According to r²SCAN, a Ga atom (neighbours O at 1.80, 1.82 and 1.86 Å; H at 1.69 Å; nearest metal Ga at 3.15 Å; 1.69 Å from the defect) at an O vacancy holding one H (charge -1; as H on metal; the missing O was bonded to 3 In and 1 Ga; nearest metals Zn at 1.4 Å, In at 1.8 Å, In at 2.3 Å, Ga at 3.0 Å and Ga at 3.5 Å) in reduced-density amorphous InGaZnO<sub>4</sub> (ρ = 5.53 g cm⁻³) (remark: such values missed their lab check; a learned potential made the glass; metals trap two of the electrons, and in HSE06 such forms are almost never as stable as charge +1; includes a lasting rearrangement of the glass) has a quadrupole coupling C_Q of ⁷¹Ga of -20.3 MHz and a field-gradient asymmetry η of 0.76.